Calculated properties

Task: estimate the r2SCAN result for cubic Fe₄NbZr (F4̄3m).
Answer: net magnetization 1.26 μB/atom

Task: estimate the r2SCAN result for tetragonal CuGa₂YZn (I4̄m2).
Answer: Y 4d electron count per atom (filled states) 2.2, occupied Y 4d band center relative to the Fermi level -2.25 eV, Cu 3d electron count per atom (filled states) 9.7, occupied Cu 3d band center relative to the Fermi level -3.22 eV, Zn 3d electron count per atom (filled states) 9.9 and occupied Zn 3d band center relative to the Fermi level -7.60 eV

Q: What does r2SCAN give for trigonal Ca₅Nb₄O₁₅ (P3̄m1)?
A: The r2SCAN gap without SOC is 3.12 eV.

Q: What does r2SCAN+U give for tetragonal Cs₃F₅Mn (I4/mcm)?
A: The net magnetization is 0.00 μB/atom.

Task: estimate the r2SCAN result for SrAg5Ga2 (Immm).
Answer: volume per atom 20.4 Å³/atom

Task: estimate the r2SCAN+rVV10 shifted to the HSE06 gap result for monoclinic BiCsMgTe₃ (P2₁/m).
Answer: refractive index at 589 nm at 12° to the c axis 3.04, refractive index at 589 nm for light polarized at 31° to a 3.48 and n_b(589 nm) 3.92

Q: What does r2SCAN give for MgIrCuAl (F-43m)?
A: The DOS at E_F with SOC is 0.32 per eV per atom and the E_coh (SOC) is 4.37 eV per atom.

Task: estimate the r2SCAN result for tetragonal Au₆PdPt (P4/mmm).
Answer: plasma frequency 6.85 eV, Fermi velocity v_F (rms) 9.48 ×10⁵ m/s, resistivity–mean free path product (ρλ) 10.5 ×10⁻¹⁶ Ω m², lowest Drude plasma frequency 6.77 eV, largest principal value of ω_p 7.00 eV and electrical resistivity times electron mean free path (ρ·λ) for transport along the best axis 9.81 ×10⁻¹⁶ Ω m²